First-principles data

r²SCAN+rVV10 gives amorphous lanthanum niobium hafnium bismuth oxide (Nb/(La+Nb+Hf+Bi) = 0.19, Hf/(La+Nb+Hf+Bi) = 0.17, Bi/(La+Nb+Hf+Bi) = 0.14) (remark: a learned potential made the glass; this method failed its lab check; its conductivities tend to be low) a harmonic (Allen-Feldman) thermal conductivity at 100 K of 0.373 W/m-K, a harmonic (Allen-Feldman) thermal conductivity at 150 K of 0.496 W/m-K, a harmonic (Allen-Feldman) thermal conductivity at 200 K of 0.584 W/m-K, a harmonic (Allen-Feldman) thermal conductivity at 250 K of 0.645 W/m-K, a harmonic (Allen-Feldman) thermal conductivity at 400 K of 0.738 W/m-K and a harmonic (Allen-Feldman) thermal conductivity at 500 K of 0.766 W/m-K.

r²SCAN+rVV10 predicts that a-Ge–Te–Se (26 at.% Ge, 34 at.% Te and 40 at.% Se) (remark: a learned potential made the glass; this method failed its lab check; its conductivities tend to be low) has a harmonic (Allen-Feldman) thermal conductivity at 100 K of 0.123 W/m-K, a harmonic (Allen-Feldman) thermal conductivity at 150 K of 0.128 W/m-K, a harmonic (Allen-Feldman) thermal conductivity at 200 K of 0.130 W/m-K, a harmonic (Allen-Feldman) thermal conductivity at 250 K of 0.132 W/m-K, a harmonic (Allen-Feldman) thermal conductivity at 400 K of 0.133 W/m-K and a harmonic (Allen-Feldman) thermal conductivity at 500 K of 0.133 W/m-K.

r²SCAN+rVV10 predicts that amorphous Ge7Se68S25 (remark: a learned potential made the glass; this method failed its lab check; its conductivities tend to be low) has a harmonic (Allen-Feldman) thermal conductivity at 100 K of 0.119 W/m-K, a harmonic (Allen-Feldman) thermal conductivity at 150 K of 0.124 W/m-K, a harmonic (Allen-Feldman) thermal conductivity at 200 K of 0.126 W/m-K, a harmonic (Allen-Feldman) thermal conductivity at 250 K of 0.127 W/m-K, a harmonic (Allen-Feldman) thermal conductivity at 400 K of 0.128 W/m-K and a harmonic (Allen-Feldman) thermal conductivity at 500 K of 0.128 W/m-K.

r²SCAN+rVV10 gives amorphous hafnium zirconium lanthanum niobium oxide (Zr/(Hf+Zr+La+Nb) = 0.29, La/(Hf+Zr+La+Nb) = 0.21, Nb/(Hf+Zr+La+Nb) = 0.19) (remark: a learned potential made the glass; this method failed its lab check; its conductivities tend to be low) a harmonic (Allen-Feldman) thermal conductivity at 100 K of 0.416 W/m-K, a harmonic (Allen-Feldman) thermal conductivity at 150 K of 0.569 W/m-K, a harmonic (Allen-Feldman) thermal conductivity at 200 K of 0.681 W/m-K, a harmonic (Allen-Feldman) thermal conductivity at 250 K of 0.761 W/m-K, a harmonic (Allen-Feldman) thermal conductivity at 400 K of 0.888 W/m-K and a harmonic (Allen-Feldman) thermal conductivity at 500 K of 0.927 W/m-K.

r²SCAN+rVV10 predicts that amorphous gallium hafnium oxide (Hf/(Ga+Hf) = 0.5) (remark: a learned potential made the glass; this method failed its lab check; its conductivities tend to be low) has a harmonic (Allen-Feldman) thermal conductivity at 600 K of 0.939 W/m-K.

r²SCAN+rVV10 gives a-HfYON (25.3 at.% Hf, 12.4 at.% Y, 48.6 at.% O and 13.7 at.% N) (remark: a learned potential made the glass; this method failed its lab check; its conductivities tend to be low) a harmonic (Allen-Feldman) thermal conductivity at 600 K of 0.933 W/m-K.

r²SCAN+rVV10 gives a-Ge–As–Te (36 at.% Ge, 30 at.% As and 34 at.% Te) (remark: a learned potential made the glass; this method failed its lab check; its conductivities tend to be low) a harmonic (Allen-Feldman) thermal conductivity at 100 K of 0.148 W/m-K, a harmonic (Allen-Feldman) thermal conductivity at 150 K of 0.156 W/m-K, a harmonic (Allen-Feldman) thermal conductivity at 200 K of 0.159 W/m-K, a harmonic (Allen-Feldman) thermal conductivity at 250 K of 0.161 W/m-K, a harmonic (Allen-Feldman) thermal conductivity at 400 K of 0.163 W/m-K and a harmonic (Allen-Feldman) thermal conductivity at 500 K of 0.163 W/m-K.

r²SCAN+rVV10 gives amorphous hafnium lutetium oxide (Lu/(Hf+Lu) = 0.18) (remark: a learned potential made the glass; this method failed its lab check; its conductivities tend to be low) a harmonic (Allen-Feldman) thermal conductivity at 600 K of 0.995 W/m-K.